Simulation summary

At the rev-vdW-DF2 level, PdS2Br6 (No. 2) (4 GPa) shows an average volume per atom of 24.1 Å^3/atom.